Computed values

With DFT (PBEsol), we obtain for Ba3Bi4O12 [Im-3m] a shear modulus of elasticity of 70 GPa and a Young's modulus of 175 GPa. Calculations on the (100) MnCo5Ge2 surface [P4/mmm] with DFT (r2SCAN) yield a surface energy σ of 1.89 J/m².